First-principles data

Formula  Space group  Case  Theory  Remark  Result
GaCuMg4  I422  +1.6% isotropic strain within the (110) plane  vdW-DF-cx  -  D(E) averaged from about 0.2 eV below to about 0.2 eV above EF 0.360 states/eV per atom; avg. in-plane stress (+ = tension) 1.562 GPa
ordered In0.75Ga0.25P  R-3m  external pressure of 1.5 GPa  TASK  doubtful  D(E) averaged from about 0.2 eV below to about 0.2 eV above EF 0.426 states/eV per atom
GaNiZr4N2  P-6m2  -0.75% isotropic strain within the (0001) plane  DFT (PBEsol)  -  D(E) averaged from about 0.2 eV below to about 0.2 eV above EF 0.670 states/eV per atom; strain energy 1.425 meV atom⁻¹; avg. in-plane stress (+ = tension) -2.161 GPa
NiNb5  Cmmm  +2% [001] uniaxial strain  WC  -  D(E) averaged from about 0.2 eV below to about 0.2 eV above EF 1.032 states/eV per atom
NbRu3  I4/mmm  -  r2SCAN+rVV10  -  D(E) averaged from about 0.2 eV below to about 0.2 eV above EF 1.000 states/eV per atom; ⟨vF⟩ 4.652 10⁵ m/s
Al5NiCoRu3  P4mm  -  TM  -  D(E) averaged from about 0.2 eV below to about 0.2 eV above EF 0.546 states/eV per atom
RuPtAg2Al4  P4mm  -  DFT (PBEsol)  -  D(E) averaged from about 0.2 eV below to about 0.2 eV above EF 0.217 states/eV per atom; Voigt–Reuss–Hill shear modulus 58.85 GPa; modulus of elasticity (Hill average) 155.8 GPa; C11 207.8 GPa; C12 139.4 GPa; C13 115.2 GPa
Mo4WNb2  Fmm2  -  LAK  -  D(E) averaged from about 0.2 eV below to about 0.2 eV above EF 0.510 states/eV per atom